HSE06 predicts that the (-112) surface of SrRh2(P2O7)2 [P-1] (ending in O over half a plane of O and O, from the bulk band edges) has a VBM depth below vacuum of 7.81 eV.

HSE06 gives the BaSc2Si3O10(100) surface [P2_1/m] (2 O termination above O, from the bulk band edges) a VBM depth below vacuum of 7.64 eV.

r²SCAN gives the Na4P4O8N4H4·2H2O(10-1) surface [C2/c] (H termination above H, NaO and O, from the bulk band edges) a VBM depth below vacuum of 6.29 eV.

HSE06 gives the (10-14) surface of Pb3(AsO4)2 [R-3m] (ending in O over 2 O, As and Pb, from the bulk band edges) a VBM depth below vacuum of 7.89 eV.

r2SCAN+rVV10 predicts that the Bi4SiTe7(0001) surface [P-3m1] (Te termination above Bi and Te, from the bulk band edges) has a VBM depth below vacuum of 5.02 eV.

r2SCAN+rVV10 predicts that the (010) surface of Cs4MnAs2S8 [P-1] (ending in Cs over 2 S, from the bulk band edges) has a VBM depth below vacuum of 3.97 eV.

r²SCAN predicts that the lanthanum yttrium sulfide(001) surface [P2_1/m] (La termination above S, from the bulk band edges) has a VBM depth below vacuum of 4.81 eV.

r²SCAN predicts that the Sr3Ge2B6O16(001) surface [P-1] (a half-occupied layer of O termination above GeO, a half-occupied layer of O and BO, from the bulk band edges) has a VBM depth below vacuum of 10.36 eV.